Calculated properties

1. porous organosilicate glass (SiCOH) with a CH3:Si ratio of 2:3 (Si₂₇C₁₈O₄₅H₅₄ model), one NO molecule, diffusion bottleneck in a single cell, its center 2.66 Å from the closest atom of the guest-free glass, closest contact d(N–H) = 2.71 Å: r2SCAN+rVV10 (remark: not checked against measurements; the glass is a bond-switching model; the search can miss sites where the gas takes an electron or reacts; the top is approximate, as no saddle converged) activation energy for permeation, from the gas phase to the top of the easiest path through the glass -0.19 eV, bottleneck energy of the easiest diffusion path through the glass, relative to the most stable site 0.06 eV, ΔE_ZPE for the barrier to permeation 0.01 eV
2. ordered Hf₀.₅Zr₀.₅O₂ [Pc], S on the O site, O position, neighbour shell 2 Hf + 1 Zr averaging 2.11 Å, spin moment 1 μB at q = +1, 0 μB at q = 0: HSE (remark: one charge is never the lowest (negative U)) mass-weighted structural difference ΔQ = (Σ m_i ΔR_i²)^½ between charge states +1 and 0 2.75 amu^½ Å, largest shift in atomic position between the relaxed +1 and 0 charge states 0.26 Å
3. aqueous cleavage of the Si-H bond of SiF3-H by F⁻ with NH4⁺, 3 more waters included explicitly, 1 mol dm⁻³ etchant with its components already associated, proceeds associatively: DLPNO-CCSD(T)/CBS//B3LYP-D4 plus ωB97M-V/SMD solvation (remark: this method missed its lab check) Gibbs free energy of the reactant complex relative to the separated reactants at 25 °C 32.0 kJ mol⁻¹, free energy of intermediate 1 (adduct) at 25 °C with respect to the separated reactants -26.7 kJ mol⁻¹, G_rel(TS2) at 25 °C (Si–O bond making, isolated reactants = 0) -7.9 kJ mol⁻¹, relative Gibbs energy of the adduct INT2 (25 °C, separated reactants as zero) -8.9 kJ mol⁻¹, Gibbs energy of the third transition state relative to the separated reactants (Si-H breaks and 3 H transfers, 25 °C) 51.7 kJ/mol, product-complex free energy at 25 °C, referenced to the free reactants -116.1 kJ mol⁻¹
4. 4H-SiC [P63mc], Cl on C's site next to Ga on Si's site, 4H polytype, charge -1, spin 1/2, on the hexagonal site of C and the hexagonal site of Si, about C1 symmetry, nucleus: Ga with 3 C at 1.93 to 1.94 Å and 1 Cl at 2.32 Å, part of the defect, 3.83 Å from the atom with the most spin: HSE (remark: the isotropic part lacks core polarization) gallium-69 hyperfine parameter along the principal axis of weakest coupling -0.32 MHz, intermediate-magnitude principal value of the ⁶⁹Ga hyperfine tensor -0.48 MHz, ⁶⁹Ga principal hyperfine coupling constant (largest in magnitude) -0.56 MHz
5. the gas-phase dissociative ionization e⁻ + SbCl2(NMe2) → SbCl2 + NMe2⁺ (rearranged) + 2 e⁻: ωB97M-V//ωB97X-D3(BJ) (remark: not checked against measurements) 0 K thermochemical limit for the reaction 8.12 eV
6. 2H-aluminium nitride, B on the Al site complexed with the N self-interstitial, charge +3, Cs symmetry, local vibrational mode: the 5th highest of 5, mostly of atoms other than the defect's N and B, in a phonon gap: r²SCAN (remark: its lab check passed, but had no case like this; the structure may be metastable in r2SCAN) ¹¹B→¹⁰B isotope shift of the harmonic frequency for the defect's B atom 2.1 cm⁻¹
7. hexagonal boron nitride, Be on the B site complexed with Si on the B site, at the measured lattice, charge -1, spin 1/2, about C1 symmetry, nucleus: N with 2 B at 1.42 to 1.43 Å and 1 Si at 1.70 Å, 1.7 Å from the atom with the most spin: r2SCAN on HSE06 geometries (remark: this charge is never the stable one; in a test radical the isotropic part was over 25% off the all-electron value) isotropic part of the nitrogen-14 hyperfine tensor 22.4 MHz, ¹⁴N anisotropic hyperfine constant b (A∥ = a + 2b) 2.72 MHz
8. (101)-oriented alpha-cristobalite SiO₂ with 4.9 Q3 Si-OH surface sites per nm², band of the rock of CH3 bonded to C (the higher in wavenumber of 2 such; 2 modes per cell) at the reacting site after the step O-H* + Hf(MeCp)2Me(OMe) → O-Hf(MeCp)2Me* + MeOH, supercell cross-section 1.6 nm²: rev-vdW-DF2 (remark: such values missed their lab check in r2SCAN+rVV10; the product may have lower forms) intensity-weighted mean harmonic frequency 1016 cm⁻¹